Simulation summary

## amorphous In-Ga-Zn oxide (In:Ga:Zn = 2:1:2), O atom (neighbours Zn at 1.92 Å (which has 4 O), Zn at 1.94 Å (4 O), In at 2.01 Å (4 O); 3.12 Å from the defect) at an O vacancy (charge +2; the missing O was bonded to 3 In; nearest metals In at 2.5 Å, In at 2.5 Å, In at 2.5 Å, In at 3.3 Å and Zn at 3.4 Å)
LAK with a full core hole on r2SCAN geometries results
remark: such values missed their lab check; a learned potential made the glass; includes a lasting rearrangement of the glass
E_onset(with defect) − E_onset(without defect) for the same atom's O K-edge absorption: -1.38 eV
shift of the intensity-weighted mean energy of the O K-edge absorption vs. the same atom with the defect absent: -0.02 eV

## HF on an aminated monoclinic HfO2(001) slab with 3.8 bridging NH2 and 3.8 bridging OH per nm², coverage 0.95 per nm², reacted: split into F (on Hf) and H (on N), 1 F-H bond opened
ωB97M-V//r2SCAN+rVV10 results
remark: not checked against measurements; the surface is metastable, as it has a lower form; other products may be lower
reactive chemisorption energy, gas-phase reference (negative = exothermic): -2.14 eV

## Al(C2H5)2F adsorbed on Al-terminated γ-TiAl(110)
rev-vdW-DF2 results
shortest Al_ads–Al_surf distance: 2.64 Å
shortest interfacial Al–Ti bond, adsorbate Al to surface Ti: 2.89 Å
shortest interfacial C–Al bond, adsorbate C to surface Al: 2.28 Å
shortest interfacial F–Al bond, adsorbate F to surface Al: 1.86 Å
length of the longest Al-C bond within the adsorbed species: 2.16 Å
longest C-C bond length in the adsorbate: 1.54 Å

## nitrogen incorporated in place of oxygen in an amorphous oxide of In, Ga and Zn in the atomic ratio 1:2:1, in the 0 charge state, where nitrogen bonds to gallium atoms at 1.92, 1.93 and 1.94 Å
r²SCAN results
remark: a learned potential made the glass
atoms-in-molecules (AIM) charge on that nitrogen atom: -1.19 e

## unsupported 3-cation-layer ZrO2 (001) slab cleaved from the tetragonal P42/nmc phase, indexing cell: 3.6 × 3.6 × 5.2 Å, adsorbates: none
r2SCAN+rVV10 results
remark: not checked against measurements; the k-mesh can miss a band edge
E_vac − E_VBM averaged over both surfaces: 7.60 eV
electron affinity referenced to the mean vacuum level of the two surfaces: 3.61 eV
calculated energy gap (counting any surface states): 3.99 eV

## GaN (P6_3mc), Ca_Ga at the (11-20) prismatic stacking fault, displacement vector 1/2[1-101], charge state -1
HSE06 on r2SCAN geometries results
remark: not checked against measurements
E_seg at the site nearest the fault plane, negative for binding: -0.446 eV

## gaseous SiMe2I⁻, singlet, anion of: iododimethylsilicon
ωB97X-D3(BJ) results
Si Hirshfeld charge: -0.12 e
Hirshfeld group charge of each methyl ligand: -0.25 e
I Hirshfeld charge: -0.39 e

## hexagonal La2O3 (P-3m1), vacancy of O, charge -2, spin 1, on the O site with 4 La at a mean 2.39 Å, about C3v symmetry, nucleus: La with 6 O at 2.37 to 2.85 Å, 3.75 Å from the atom with the most spin, mean of 3 alike
DD-PBE0 on HSE06 geometries results
remark: hardly checked against measurements for such a metal; the orbital term is left out, and may be large; the isotropic part lacks core polarization
¹³⁹La isotropic hyperfine coupling constant: 26.1 MHz
¹³⁹La dipolar hyperfine term A_dip (A∥ = A_iso + 2A_dip): -7.12 MHz

## decomposition of surface-bound Rh(C2H4) to Rh* and C2H4* on Al/Rh-terminated RhAl (110)
rev-vdW-DF2 results
remark: this method puts whole depositions too far uphill
ΔE_r (each adsorbed species calculated separately): 0.29 eV

## hcp-Ru symmetric tilt GB, GB plane (10-14), tilt axis [1-210]
PBEsol results
remark: the same calculation in r2SCAN missed its lab check
GB energy: 1.972 J/m2

## [MoO2(OH)2(H2O)] in aqueous solution, singlet trigonal-bipyramidal complex
ωB97M-V/SMD//B3LYP-D4 with 12 explicit outer waters results
average total IAO charge on the outer-sphere water molecules: 0.11 e

## the gas-phase dissociative ionization e⁻ + 4-ClC6H4NH2 → C6H6N⁺ (SMILES Nc1cc[c]cc1) + Cl + 2 e⁻, parent molecule: 4-chloroaniline
B2GP-PLYP-D3(BJ)//ωB97X-D3(BJ) results
remark: this method's mean absolute error is over its lab check's limit
reaction threshold energy from thermochemistry at 0 K: 11.83 eV

## Zr-N cleavage by aqueous HF2⁻ etchant on surface-oxidized Zr nitride (surface cluster model Zr(OH)3-NH2), extra explicit waters: 3, etchant: 1 M, path: new group binds to the metal first
ωB97M-V/C-PCM//B3LYP-D4 results
remark: this method missed its lab check; includes the metal's uptake of water; the metal may hold too few waters
Gibbs free energy change from the separated reactants to the product complex at 25 °C: -187.0 kJ/mol

## a-InGaZnO4 with 6.9 OH/nm², reaction O-AlMe2* + H2O → O-AlMe(OH)* + CH4 (co-reactant's ligand exchange; following O-H* + AlMe3 → O-AlMe2* + CH4; the grafted Al is bonded to one O and one OH of the surface), A = 1.16 nm² per surface cell
r2SCAN+rVV10 results
remark: one patch of a glass that a learned potential made; other bonds change too
ΔE_ZPE of the intrinsic activation barrier (adsorbed state → TS): -0.09 eV
ZPE correction to the apparent activation barrier, measured from the separated reactants: 0.03 eV
ΔE_ZPE of the overall reaction, from separated reactants to separated products: 0.08 eV

## elementary step CH3C(C)CH* → CH3CCH* + C* on CoAl(110) with mixed Al/Co termination
harmonic transition-state theory on RPBE//rev-vdW-DF2 results
log10 k_f(200 °C) in s⁻¹: 4.5
log10 k_f(300 °C) in s⁻¹: 5.9
log10 k_f(400 °C) in s⁻¹: 7.0
log10 of the site-normalized backward rate constant in s⁻¹ at unit coverages, 300 °C: 1.7

## H-terminated Si0.5Ge0.5(100)-(2×1) (one H per dimer atom), C atom (in C4F6; bonded to 2 F and C, and to Ge of the surface) of reacted hexafluorobutadiene (inserted into a surface Ge-Si bond), surface coverage 0.82 nm⁻²
HSE06 ΔSCF on r2SCAN+rVV10 geometries results
remark: not checked against measurements; one random arrangement of the alloy; other products may be lower
C 1s binding energy minus that of C bonded to 2 F and C in gaseous C4F6: -2.65 eV